DFT results

PBEsol0 predicts that ordered Ga0.4Al0.6As (P1, #1) has a calculated largest Eg near the Fermi energy of 2.483 eV and a calculated electronic gap between occupied and empty levels of 2.483 eV.
HSE06@PBE gives Ga3AlN4 (P3m1) a calculated largest Eg near the Fermi energy of 3.423 eV and a calculated electronic gap between occupied and empty levels of 3.423 eV. Experimentally, Al0.25Ga0.75N (alloy, amorphous) has an optical gap of 4.1 eV (film, from transmission cutoff near 300 nm, UV-visible transmission).
PBEsol+D3(BJ) predicts that H substituting for O (next to 1 Ge and 2 Sn) in SnGeO4 (Cmmm) (1 in 16) has a calculated largest Eg near the Fermi energy of 0.952 eV and a calculated electronic gap between occupied and empty levels of 0.000 eV.
GGA-PBE gives Ti2Si3C5 (R3m) a calculated largest Eg near the Fermi energy of 1.184 eV and a calculated electronic gap between occupied and empty levels of 1.184 eV.